## rhombohedral CuOSSb (R3m, No. 160)
SevenNet-0 (machine-learned potential) results
remark: without LO-TO splitting
highest zone-center phonon frequency: 275 cm-1